DFT results

According to DFT-r2SCAN, MgPH (space group C2, No. 5) has a conduction-band effective mass of 0.52 m₀.
According to DFT-r2SCAN, KNaSeO4 (space group I-4) has a conduction-band effective mass of 0.63 m₀.
According to DFT-r2SCAN, calcium chromium oxide (CaCrO$_{4}$) (space group Cmcm, No. 63) has a conduction-band effective mass of 4.90 m₀.
At the r²SCAN+rVV10 level, Bi3AsTe3 (space group P21/m) shows a conduction-band effective mass of 0.17 m₀.